DFT results

## MgCrV(PO4)2(OH)2 (space group P-1)
r2SCAN+U results
first-neighbor distance r(H–O): 0.98 Å
first-neighbor distance r(P–O): 1.52 Å
first-neighbor distance r(Cr–O): 1.97 Å
first-neighbor distance r(V–O): 1.98 Å
first-neighbor distance r(Mg–O): 2.02 Å

## SrCu4Ga4 (space group I4/m)
r²SCAN results
first-neighbor distance r(Cu–Ga): 2.38 Å
first-neighbor distance r(Sr–Cu): 3.20 Å

## orthorhombic Ce2Ni2Zn (space group Immm)
r²SCAN results
first-neighbor distance r(Ni–Zn): 2.61 Å
first-neighbor distance r(Ce–Ni): 2.73 Å

## tetragonal BaAc2BeS5 (space group I4/mcm)
r²SCAN results
first-neighbor distance r(Be–S): 2.13 Å
first-neighbor distance r(Ac–S): 2.96 Å
first-neighbor distance r(Ba–S): 3.29 Å